Simulation summary

bare Ge(100), with buckled dimers (p(2×2)), surface Ge atom (bonded to 3 Ge, and to Ti of the adsorbate; 0.3 Å below the adsorbate-free surface's top heavy atom) beside the adsorbed product of the step Ti(NMe2)4 → Ti(NMe2)3* + NMe2*, coverage 0.78 per nm²
functional: r²SCAN ΔSCF on r²SCAN+rVV10 geometries
remark: its lab check passed, but had no case like this; a 3p hole stands in for the 3d one; the product may have lower forms
Ge 3d5/2 core ionization energy (relative to the vacuum level of the surface with no adsorbate, calibrated using one experimental peak): 33.49 eV
Ge 3d5/2 relative binding energy (substrate line set to zero): -0.30 eV
initial-state component of the Ge 3d5/2 binding energy shift with respect to the substrate line: -0.25 eV
final-state contribution to the Ge 3d5/2 core-level shift relative to the substrate peak: -0.05 eV